| crystal | space group | theory | field gradient Vzz (Sc) [×10²¹ V/m²] | field gradient's asymmetry (Sc) | quadrupole coupling size (Sc) [MHz] | highest NQR line (Sc) [MHz] | field gradient Vzz (Mg) [×10²¹ V/m²] | field gradient's asymmetry (Mg) |
|---|---|---|---|---|---|---|---|---|
| ScMgZn10 | Pmmm | r²SCAN | 1.34 | 0.31 | 7.11 | 1.51 | 1.05 | 0.11 |